Calculated properties

HSE predicts that KPbPmBr6 (P-31c, No. 163) (remark: 4f levels left out) has a computed band gap with spin-orbit coupling of 4.27 eV and a computed least direct gap with spin-orbit coupling of 4.30 eV.

r²SCAN gives Sr5AgAu2 (I4/mcm, No. 140) a field gradient Vzz (Au) of -9.77 ×10²¹ V/m², a field gradient's asymmetry (Au) of 0.06, a quadrupole coupling size (Au) of 129 MHz and a highest NQR line (Au) of 64.7 MHz.

r²SCAN predicts that Ba2AuGa2 (C2/c) has a quadrupole coupling size (Au) of 265 MHz and a highest NQR line (Au) of 143 MHz.

r²SCAN predicts that kieserite-type MgSeO4·H2O (evaluated at temperature T = 300 K) has a median speed (heat carriers along the worst direction) of 1.7 km/s and a median lifetime (heat carriers along the worst direction) of 7.8 ps.

r2SCAN + SOC gives conduction-band electrons in Ba4SbPO (I4mm, No. 107) (remark: The undoped crystal's own electrons and holes change the coefficient by 10 μV/K or more up to 10¹⁸ per cm³ at 900 K, and the second set's often at heavier doping and lower temperature too. Those values hang on the gap, and on giving electrons and holes the same relaxation time. r2SCAN usually makes a gap too narrow. HSE06 gives these bands a gap of 1.07 eV) a highest power factor over relaxation time (600 K) of 8.9 ×10¹⁰ W/(m K² s) and a highest power factor over relaxation time (900 K) of 18 ×10¹⁰ W/(m K² s).

HSE predicts that v_Te in altaite (PbTe) (remark: further charges may be stable) has a transition level above valence band (+2/0) of 0.78 eV and a transition level below conduction band (+2/0) of 0.37 eV.

r²SCAN predicts that Ag2Cr2VS6 (C2/m) has a Curie Weiss temperature of 166 K.

r²SCAN predicts that amorphous Co61B25Hf9Fe5 (remark: a learned potential made the glass; the density missed its lab check) has a mean coordination by solid-angle shells of 11.845 and a mean bond length by solid-angle shells of 2.439 Å.

GW (G0W0@r2SCAN) predicts that YbHCl (P4/nmm, No. 129) has a computed band gap of 1.55 eV.

r²SCAN gives MgTi5In2 (Amm2) a Curie temperature of 272 K, a mean field temperature of 463 K, a Curie Weiss temperature of 444 K and a magnon bandwidth of 406 meV.

DD-RSH-CAM gives O_Sb in hexagonal antiperovskite Ba3SbN a transition level above valence band (+1/0) of 0.76 eV and a transition level below conduction band (+1/0) of 0.73 eV.

r2SCAN + SOC predicts that BaAcCrO4 (I4mm, No. 107) has an orbital moments (spins along c, Cr) of -0.021 μB.